Calculated properties

GGA-PBE gives the (110) facet of tetragonal Fe₂CoPd (P4/mmm) (t_film = 3.9 Å) a DOS within ~0.2 eV of EF of 0.913 states/eV per atom, a near-EF spin polarization of -61.82 % and a highest spin moment of any atom of 2.944 μ_B.
PBE+D3(BJ) gives the (112̄0) facet of AlB2-type MgB₂ (t_film = 4.6 Å) a DOS within ~0.2 eV of EF of 0.462 states/eV per atom.